First-principles data

hydroxylated wurtzite ZnO(10-10) with 3.0 terminal OH, 3.0 bridging OH and 3.0 H2O per nm², surface O atom (bonded to H, and to Mo of the adsorbate; donating an H bond to O; 2.3 Å above the adsorbate-free surface's top heavy atom) beside reacted MoO2Cl2 (split into ClHMoO3 (with OH from the slab, with no bond to the surface) and Cl (on Zn)), coverage 0.75 per nm²; r2SCAN+rVV10 (remark: other products may be lower); bond length O-H 1.01 Å; bond length O-Mo (to the adsorbate) 1.83 Å; hydrogen-bond length from H to its acceptor (donated to O) 1.63 Å
low-cristobalite SiO2 (101) facet terminated by single silanols at 4.9/nm², O atom (in HMnO; bonded to H and Mn; accepting an H bond from O) of the adsorbed product of the step O-Mn(EtCp)* + H2O → O-Mn(OH)* + EtCpH (earlier: Mn(EtCp)2 binds at O-H and loses EtCp as EtCpH), coverage 0.61 per nm²; r2SCAN+rVV10 (remark: the product may have lower forms); bond length O-H 0.96 Å; bond length O-Mn 1.90 Å; hydrogen-bond length from H to its acceptor (accepted from O) 1.55 Å; height above the adsorbate-free surface's top heavy atom 1.5 Å